Computed values

r2SCAN predicts that Ba4IrPt3 in P-3m1 has a density of 9.10 g/cm³, an energy above competing phases of 67 meV/atom, a cohesive energy of 4.72 eV/atom and a states at Fermi level of 0.42 per eV per atom.
PBEsol gives Al2O3: the α-Al2O3(0001) surface with 2 F, 2 O and 2 H added, structure 160831 an energy from the start of -5.43 eV.
r2SCAN predicts that diamond (C) containing 10^17.5 B atoms/cm³, synthesized in 10^−1 bar of hydrogen at 1700 °C and subsequently heat-treated at 600 °C (remark: hydrogen from H2 or its compound with the anion, whichever gives it the lower chemical potential; in holes, at the solubility limit) has a log10 of the doping limit per cm³ of 20.28.
r2SCAN gives Ga1 Ir1 Sn1 in Cmce, no. 64 an energy of formation of -0.2 eV per atom.